Calculated properties

r²SCAN run on BeKP (P6_3/mmc, #194) finished: formation energy = -0.56 eV per atom
GGA-PBEsol run on HgZn5S6 (P1, #1) finished: formation energy = -0.55 eV per atom
GGA-PBEsol run on AgKO2 (Cmcm, #63) finished: formation energy = -0.73 eV per atom
r²SCAN run on Cu7W (Fm-3m, #225) finished: formation energy = 0.36 eV per atom
AM05 run on Pb2V (P6_222, #180) (remark: not the ground state; doubtful: it includes the strain energy of another functional's geometry) finished: formation energy = 0.60 eV per atom
SCAN+rVV10 run on FeLaMg2Ba (Imma, #74), C2/m order (remark: doubtful: it includes the strain energy of another functional's geometry) finished: formation energy = 0.19 eV per atom
HSE06 run on Ca2NiPdO6 (R-3), R-3 order with 0% unlike pairs finished: formation energy = -1.53 eV per atom
rMS-RPBEl run on Cd3Y2O6 (R3m) (remark: doubtful: it includes the strain energy of another functional's geometry) finished: formation energy = -1.98 eV per atom
RPA@PBEsol run on MnScSi (P4/nmm, #129) (remark: doubtful: it includes the strain energy of another functional's geometry) finished: formation energy = -0.62 eV per atom
SevenNet-l3i5 (machine-learned potential) run on Rb2LiAlH6 (Fm-3m) finished: formation energy = -0.22 eV per atom
GGA-PBEsol run on SnGeSi4 (Cm, #8) finished: formation energy = 0.06 eV per atom
TM run on SrMnWO6 (P312) finished: formation energy = -2.34 eV per atom
PET-OMat-S (machine-learned potential) run on PdMg2Ba (Cmcm, #63) finished: formation energy = -0.44 eV per atom
MS-PBEl run on SbRhF6 (R-3) finished: formation energy = -1.80 eV per atom
HSE06 run on Al4Pt6CaSr (P6/mmm, #191) finished: formation energy = -1.18 eV per atom
r2SCAN+rVV10 run on Zr3TiS4Se4 (P3m1, #156) (remark: doubtful: it includes the strain energy of another functional's geometry) finished: formation energy = -1.64 eV per atom
optPBE-vdW run on Ge3AsO4F3 (R3) finished: formation energy = -1.68 eV per atom
AM05 run on V3C (Pnma, #62) (remark: doubtful: it includes the strain energy of another functional's geometry) finished: formation energy = -0.39 eV per atom
GGA-PBEsol run on SnGa3La4 (Pmm2, #25) finished: formation energy = -0.65 eV per atom
LAK run on GaSiO3 (P-31m, #162) finished: formation energy = -2.49 eV per atom
r²SCAN run on ScSH (P-6m2, #187) finished: formation energy = -1.57 eV per atom
HSE06 run on Zn5HgSe2Te4 (P3m1, #156) finished: formation energy = -0.59 eV per atom
MACE-MPA-0 (machine-learned potential) run on Ba2BO3Br (P321, #150) finished: formation energy = -2.76 eV per atom
BEEF-vdW run on Cu7Ni3 (C2/m, #12) (remark: doubtful: it includes the strain energy of another functional's geometry) finished: formation energy = 0.04 eV per atom
r²SCAN run on NiSeO (P2_13, #198) finished: formation energy = -0.43 eV per atom
WC run on MgGeH6 (R-3, #148) finished: formation energy = 0.12 eV per atom
MS0 run on Al2B3N3P2 (R3m, #160) (remark: doubtful: it includes the strain energy of another functional's geometry) finished: formation energy = -0.42 eV per atom
optB86b-vdW run on W3TiS7Te (P3m1, #156) finished: formation energy = -0.92 eV per atom
PET-OMAD-S (machine-learned potential) run on SrAg2GeS2Se2 (P1), P1 order with 50% unlike pairs finished: formation energy = -0.71 eV per atom
HSE06+D3(BJ) run on C6H8I4Hg2N2 (P-1, #2) finished: formation energy = -0.24 eV per atom
GGA-PBEsol run on NbHf5C3 (P31m, #157) finished: formation energy = -0.65 eV per atom
PET-MAD-S 1.6 (machine-learned potential) run on Cs3RhCl6 (R-3) finished: formation energy = -1.74 eV per atom